Calculated properties

r²SCAN+rVV10 run on NH2/NH-terminated amorphous Si3N4 (4.3 NH2/nm², 4.3 NH/nm²), reaction Mo(NMe2)4 → MoC8H24N4* (in which the surface's N-Si bond parts; Mo(NMe2)4 = tetrakis(dimethylamido)molybdenum), surface cell area 1.16 nm² (remark: a structure isn't fully relaxed; one patch of a glass that a learned potential made; the slab has a lower form) finished: N–Si separation at the saddle point for the bond that forms = 2.46 Å, N–Si separation at the saddle point for the bond that breaks = 2.25 Å, lower bound for the imaginary normal-mode frequency of the first-order saddle point = 202 cm-1
r²SCAN+rVV10 run on (001)-oriented Si with an otherwise Cl-saturated 2×1 surface reconstruction, reaction NH3(g) → NH2* + H* (dissociative adsorption) at the two atoms of one dimer (bare Si and bare Si), cell area 2.36 nm² finished: saddle-point distance R(N···Si) of the bond formed in the reaction = 1.82 Å, saddle-point distance R(H···Si) of the bond formed in the reaction = 1.81 Å, saddle-point distance R(N···H) of the bond broken in the reaction = 1.45 Å, lower limit for the imaginary reaction-coordinate frequency of the activated complex = 1394 cm-1